Computed values

## TiNi7 (space group Fm-3m)
PBEsol results
density of states within about 0.4 eV of the Fermi level: 1.340 states/eV per atom
spin polarisation near the Fermi level: -22.56 %
largest spin moment on one atom: 0.422 μB

## intermetallic Pt9InSn2 (space group P4/mmm), neutral platinum monovacancy (site 3 of 4), 24-atom simulation cell
HSE06 results
density of states within about 0.4 eV of the Fermi level: 0.424 states/eV per atom